B2 NpSe by HSE06 -> calculated VBM–CBM gap 0.00 eV
epsilon-FeSi-type NiSi, +1.5% shear strain between [001] and [110] by OFR2 -> DOS near EF (about ±0.2 eV) 0.329 states/eV per atom
VGe₂ [I4/mmm] by r2SCAN -> volume per atom 14.5 A^3/atom
CSe₂ [P4₂/mnm] by HISS -> calculated VBM–CBM gap 3.51 eV